Q: What does transition-state theory on RPBE with PBEsol's prefactor give for a single Cu adatom at an W-substituted B-type step of Cu(111), with every second edge atom replaced by W (remark: the same calculation in r2SCAN+rVV10 missed its lab check on barriers; the adatom is partly embedded, or the surface buckles under it; the added element's arrangement is assumed)?
A: The edge-diffusion jump rate per path along the base of the step at 25 °C is 18000 s⁻¹, the edge-diffusion jump rate per path along the base of the step at 100 °C is 850000 s⁻¹, the edge-diffusion jump rate per path along the base of the step at 250 °C is 6.9e+07 s⁻¹ and the edge-diffusion jump rate per path along the base of the step at 400 °C is 7.9e+08 s⁻¹.

Task: estimate the transition-state theory on RPBE with r²SCAN+rVV10's prefactor result for an Ag monomer at a B step, the kind with triangular microfacets, on Ag(111) (remark: the same calculation in r2SCAN+rVV10 missed its lab check on barriers).
Answer: edge-diffusion jump rate per path along the base of the step at 25 °C 1.3e+08 s⁻¹, edge-diffusion jump rate per path along the base of the step at 100 °C 8.5e+08 s⁻¹, edge-diffusion jump rate per path along the base of the step at 250 °C 7.4e+09 s⁻¹ and edge-diffusion jump rate per path along the base of the step at 400 °C 2.4e+10 s⁻¹

Task: estimate the transition-state theory on RPBE with r²SCAN+rVV10's prefactor result for a single Ir adatom at an A step (with a square microfacet), with Sn in every second site of its edge, of Ir(111) (remark: the same calculation in r2SCAN+rVV10 missed its lab check on barriers; the adatom is metastable, as it's lower once it enters or rearranges the surface; the added element's arrangement is assumed).
Answer: edge-diffusion jump rate per path along the base of the step at 25 °C 1.5e-06 s⁻¹, edge-diffusion jump rate per path along the base of the step at 100 °C 0.0075 s⁻¹, edge-diffusion jump rate per path along the base of the step at 250 °C 130 s⁻¹ and edge-diffusion jump rate per path along the base of the step at 400 °C 28000 s⁻¹

Task: estimate the transition-state theory on RPBE with PBEsol's prefactor result for one adsorbed molybdenum atom at a step with a triangular microfacet (B type) on the (111) surface of rhodium (remark: the same calculation in r2SCAN+rVV10 missed its lab check on barriers; the adatom is metastable, as it's lower once it enters or rearranges the surface).
Answer: edge-diffusion jump rate per path along the base of the step at 25 °C 39000 s⁻¹, edge-diffusion jump rate per path along the base of the step at 100 °C 1.3e+06 s⁻¹, edge-diffusion jump rate per path along the base of the step at 250 °C 7.3e+07 s⁻¹ and edge-diffusion jump rate per path along the base of the step at 400 °C 6.8e+08 s⁻¹

Task: estimate the transition-state theory on RPBE with PBEsol's prefactor result for a lone W adatom at a square-microfaceted A step on Pt(111) (remark: the same calculation in r2SCAN+rVV10 missed its lab check on barriers; the adatom is metastable, as it's lower once it enters or rearranges the surface; the prefactor is assumed, and may be tenfold off).
Answer: edge-diffusion jump rate per path along the base of the step at 25 °C 1.8e-05 s⁻¹, edge-diffusion jump rate per path along the base of the step at 100 °C 0.056 s⁻¹, edge-diffusion jump rate per path along the base of the step at 250 °C 520 s⁻¹ and edge-diffusion jump rate per path along the base of the step at 400 °C 84000 s⁻¹

Q: What does transition-state theory on RPBE with PBEsol's prefactor give for a lone Ir adatom at a square-microfaceted A step on Ru(0001) (remark: the same calculation in r2SCAN+rVV10 missed its lab check on barriers)?
A: The edge-diffusion jump rate per path along the base of the step at 25 °C is 6.8e-07 s⁻¹, the edge-diffusion jump rate per path along the base of the step at 100 °C is 0.0041 s⁻¹, the edge-diffusion jump rate per path along the base of the step at 250 °C is 83 s⁻¹ and the edge-diffusion jump rate per path along the base of the step at 400 °C is 20000 s⁻¹.

Q: What does transition-state theory on PBEsol with r²SCAN+rVV10's prefactor give for a single Mo adatom at a close-packed step on Mo(110) with Sb in every other edge site (remark: the same calculation in r2SCAN+rVV10 missed its lab check on barriers; the adatom is metastable, as it's lower once it enters or rearranges the surface; the added element's arrangement is assumed)?
A: The edge-diffusion jump rate per path along the base of the step at 25 °C is 0.21 s⁻¹, the edge-diffusion jump rate per path along the base of the step at 100 °C is 85 s⁻¹, the edge-diffusion jump rate per path along the base of the step at 250 °C is 78000 s⁻¹ and the edge-diffusion jump rate per path along the base of the step at 400 °C is 3.4e+06 s⁻¹.

Q: What does transition-state theory on r²SCAN+rVV10 with PBEsol's prefactor give for Mo adatom at a close-packed Ta(110) step (remark: this method missed its lab check on barriers; the slab's magnetism may be an artefact)?
A: The edge-diffusion jump rate per path along the base of the step at 25 °C is 2000 s⁻¹, the edge-diffusion jump rate per path along the base of the step at 100 °C is 130000 s⁻¹, the edge-diffusion jump rate per path along the base of the step at 250 °C is 1.5e+07 s⁻¹ and the edge-diffusion jump rate per path along the base of the step at 400 °C is 2.1e+08 s⁻¹.

Q: What does transition-state theory on RPBE with r²SCAN+rVV10's prefactor give for one adsorbed copper atom at a step with a triangular microfacet (B type) on the (111) surface of aluminum (remark: the same calculation in r2SCAN+rVV10 missed its lab check on barriers)?
A: The edge-diffusion jump rate per path along the base of the step at 25 °C is 620000 s⁻¹, the edge-diffusion jump rate per path along the base of the step at 100 °C is 1.4e+07 s⁻¹, the edge-diffusion jump rate per path along the base of the step at 250 °C is 4.6e+08 s⁻¹ and the edge-diffusion jump rate per path along the base of the step at 400 °C is 3.2e+09 s⁻¹.

Task: estimate the transition-state theory on r²SCAN+rVV10 with RPBE's prefactor result for one adsorbed ruthenium atom at a step with a triangular microfacet (B type) on the (0001) surface of cobalt (remark: this method missed its lab check on barriers).
Answer: edge-diffusion jump rate per path along the base of the step at 25 °C 2.1e+06 s⁻¹, edge-diffusion jump rate per path along the base of the step at 100 °C 3.4e+07 s⁻¹, edge-diffusion jump rate per path along the base of the step at 250 °C 7.8e+08 s⁻¹ and edge-diffusion jump rate per path along the base of the step at 400 °C 4.4e+09 s⁻¹